Computed values

arsenopyrite-type RuSSb by DFT-r2SCAN → high-frequency relative permittivity 18.30, lowest zone-center optical phonon frequency 109 cm^-1, highest phonon frequency at Γ with the non-analytical term correction 411 cm^-1, average frequency ω_avg of the polar lattice vibrations 208 cm^-1
La2O6W (space group I-42m, #121) by DFT-r2SCAN → high-frequency relative permittivity 3.76, lowest zone-center optical phonon frequency 46 cm^-1, highest phonon frequency at Γ with the non-analytical term correction 986 cm^-1
BLuO3 (space group P6322, #182) by DFT-r2SCAN → high-frequency relative permittivity 3.25, lowest zone-center optical phonon frequency 122 cm^-1, highest phonon frequency at Γ with the non-analytical term correction 1396 cm^-1
Bi3SbSe4Te2 (space group R3m, #160) by DFT-r2SCAN → high-frequency relative permittivity 20.59